{"formula": "Cr2FeLiO8", "sg": "P-4", "xc": "PBE0", "theoretical band gap [eV]": 4.7}
{"formula": "Sn2Ba", "sg": "P63/mmc", "xc": "DFT-r2SCAN", "density [g/cm^3]": 5.73, "formation energy with respect to competing phases [meV per atom]": 46, "crystal binding energy relative to isolated atoms [eV/atom]": 3.50, "total DOS at the Fermi energy [per eV per atom]": 0.20}
{"formula": "NaIn5Se5S3", "sg": "R3m", "xc": "r²SCAN+rVV10", "K0 [GPa]": 62}
{"formula": "Y2MnInO6", "sg": "Pmc21", "xc": "r²SCAN+U", "net magnetization [μ_B/atom]": 0.0}